First-principles data

With r²SCAN-D4/SMD//B3LYP-D4, we obtain for the aqueous cleavage of the Al-O bond of Al(OH)2(H2O)-OAl(OH)2(H2O) (a cluster model of Al2O3) by Cl⁻ (3 further explicit waters, etchant at 1 mol/L, a path on which the metal first binds the new group) (remark: this method missed its lab check; the change with temperature is unreliable; the metal has fewer neighbors than in many solids, so may react far more easily than its film; the metal may hold too few waters; ωB97M-V's barriers on metals are below measured ones; forms with a further bridge, which can be much lower, were left out) a log10 of the pseudo-first-order Eyring rate constant per bond in s⁻¹ at 80 °C and 1 mol/L etchant of 6.0.
Calculations on an O atom (bonded to C and Al, and to Ru of the surface) of intact adsorbed AlMe2(OiPr) on Ru(0001) surface with a 1/4 ML p(2×2) oxygen adlayer in hcp hollow sites (θ = 0.99 nm⁻²) with r²SCAN+rVV10 yield a r(O-C) of 1.46 angstrom, a r(O-Al) of 1.86 angstrom, an adsorbate–surface O–Ru bond length of 2.16 angstrom and a height along the surface normal, measured from the adsorbate-free slab's topmost heavy atom of 1.0 angstrom.
With scalar-relativistic r²SCAN, we obtain for an isolated neutral Te–Tl atom pair (lowest-energy state found, with respect to the isolated atoms) (remark: not checked against measurements; lacks spin-orbit coupling, which matters here) a V(r = 1.2 Å) of 149.4 eV, a V(r = 1.3 Å) of 96.82 eV, a V(r = 1.4 Å) of 63.10 eV, a V(r = 1.5 Å) of 41.12 eV, a V(r = 1.6 Å) of 26.56 eV and a V(r = 1.8 Å) of 10.19 eV.
With scalar-relativistic CCSD(T), we obtain for an isolated pair of neutral C and Fe atoms (lowest electronic state found, relative to the separate atoms) (remark: not checked against measurements) a V(r = 0.1 Å) of 11117.7 eV, a V(r = 0.125 Å) of 7753.6 eV, a V(r = 0.15 Å) of 5654.0 eV, a V(r = 0.2 Å) of 3240.3 eV, a V(r = 0.25 Å) of 1993.2 eV and a V(r = 0.3 Å) of 1303.1 eV.
Calculations on one Ti atom on free-standing graphene with a divacancy whose 4 rim atoms are replaced by O with RPBE on r²SCAN+rVV10 geometries (remark: the same calculation in r2SCAN+rVV10 missed its lab check) yield a transition-state energy relative to the isolated atom, for passage through the sheet of -0.81 eV and a relative energy of the pass-through transition state (zero: adatom on pristine sheet) of 0.32 eV.
Calculations on a 5-atom In cluster on monolayer WSe2 (lowest form found, unreacted with the surface) with rev-vdW-DF2 (remark: the same calculation in r2SCAN+rVV10 missed its lab check; a larger cell may hold a lower, longer shape) yield an energy gain per atom on clustering of isolated adatoms (positive if clustering is favorable) of 0.69 eV, an energy cost of splitting off one atom as an isolated adatom of 0.72 eV, a binding energy per atom relative to free atoms (positive = bound) of 1.63 eV and an E_frag (3 + 2 atoms, fragments adsorbed) of 1.64 eV.
Calculations on NbH5 → NbH4 + H (gas phase) with B2GP-PLYP-D3(BJ)//ωB97X-D3(BJ) (remark: not checked against measurements) yield a bond dissociation energy (BDE) at 0 K of 2.30 eV.
With ωB97M-V//ωB97X-D3(BJ), we obtain for gaseous Si(O)H (name: hydridooxosilicon) a Si 3p character of the vertically ionized orbital of 29 %, an O 2p character of the vertically ionized orbital of 26 %, a Si 3s character of the vertically ionized orbital of 23 %, a H 1s character of the vertically ionized orbital of 17 %, a proportion of the orbital vacated on vertical ionisation lying outside the occupied shells of the free atoms of 5 % and a hole-orbital RMS radius (vertical ionisation) of 1.6 angstrom.